Simulation summary

PBEsol run on OH-terminated amorphous SiO2 (4.1 OH nm⁻²), band of the Si-O stretch of OH bonded to Hf and Si (one mode per cell) at the reacting site after the step O-H* + (O)2Hf(NEtMe)2* → (O)3Hf(NEtMe)* + HNEtMe (earlier: Hf(NEtMe)4 binds at O-H and loses NEtMe as HNEtMe, then the grafted group loses NEtMe as HNEtMe to another O-H), 1.5 nm² cell (remark: one small patch, and a learned potential made the glass; the product may have lower forms) finished: average length of the bonds undergoing the stretching vibration = 1.665 angstrom